Calculated properties

According to HSE06 on r2SCAN geometries, an O atom (bonded to 2 In and 2 Ga; 3.89 Å from the defect) at interstitial H (charge -1; as a hydroxyl; nearest metals Ga at 2.3 Å, In at 2.6 Å, Ga at 2.7 Å, In at 3.0 Å and Ga at 3.5 Å) in non-crystalline In-Ga oxide of metal composition In:Ga = 2:1 (remark: such values missed their lab check; a learned potential made the glass; it may ionize in a larger cell; metals trap two of the electrons, and in HSE06 such forms are almost never as stable as charge +1; includes a lasting rearrangement of the glass) has a NQCC C_Q for ¹⁷O of 4.34 MHz.